Simulation summary

Q: What does MACE-MPA-0 (machine-learned potential) give for orthorhombic ordered Ta0.25Nb0.75C (space group Imm2)?
A: The K_0 is 322 GPa.

Experiment gives Sb2Te3 (R-3m) a bulk modulus of 44.8 GPa (single crystal).
Q: What does SevenNet-l3i5+D3(BJ) (machine-learned potential) give for rhombohedral antimony tritelluride (space group R-3m)?
A: The K_0 is 40 GPa.

Q: What does GFN1-xTB (tight binding) give for monoclinic TaSi5C6 (space group Pm)?
A: The K_0 is 189 GPa.

Measurements on InSe (Fm-3m) find a bulk modulus of 51.2 GPa (rock-salt, high-pressure phase, equation of state extrapolated to zero pressure, powder XRD).
Task: estimate the r2SCAN meta-GGA result for rock-salt InSe (space group Fm-3m).
Answer: K_0 58 GPa

Task: estimate the MEAM (force field) result for monoclinic MnFeCo2 (space group P2/m).
Answer: K_0 192 GPa

Measurements on Ir (Fm-3m) find a bulk modulus of 364 GPa.
Task: estimate the GFN1-xTB (tight binding) result for fcc Ir (space group Fm-3m).
Answer: K_0 211 GPa

Task: estimate the GGA-PBE result for L12 AgPt3 (space group Pm-3m).
Answer: K_0 204 GPa

Task: estimate the SevenNet-0 (machine-learned potential) result for cubic PbSiO4 (space group F-43m).
Answer: K_0 57 GPa

Task: estimate the GGA-PBEsol result for B2 AlRh (space group Pm-3m).
Answer: K_0 213 GPa

Q: What does MACE-MPA-0 (machine-learned potential) give for tetragonal Fe3Cu5 (space group P4mm)?
A: The K_0 is 131 GPa.

Task: estimate the PET-OMat-S (machine-learned potential) result for orthorhombic Li2MnCl4 (space group Cmmm).
Answer: K_0 24 GPa

When unstrained CdSe (P63mc) is measured, the bulk modulus is 55 GPa.
Task: estimate the GGA-PBE result for sphalerite-type cadmium selenide (constrained to the HgSe lattice).
Answer: K_0 39 GPa

Q: What does PET-OMat-S+D3(BJ) (machine-learned potential) give for tetragonal YInAl2N4 (space group P4/mmm) (constrained to the ScInAl2N4 lattice)?
A: The K_0 is 271 GPa.

Task: estimate the r2SCAN meta-GGA result for orthorhombic WMo2Si6 (space group C222).
Answer: K_0 227 GPa

Q: What does PET-OMat-S (machine-learned potential) give for tetragonal CoPtCu (space group I4mm)?
A: The K_0 is 181 GPa.

Task: estimate the PET-MAD-S 1.6 (machine-learned potential) result for hexagonal W6AlSiC4 (space group P-6m2).
Answer: K_0 257 GPa